Q: What does r²SCAN give for monoclinic Rb₂WO₂F₄ in C2/m, no. 12?
A: The calculated energy band gap is 2.9 eV.

Q: What does TASK give for rhombohedral ordered Cd₀.₄Mg₀.₆S₀.₄Te₀.₆ in R3m, no. 160 (+1% biaxial strain in the (0001) plane)?
A: The calculated energy band gap is 2.0 eV.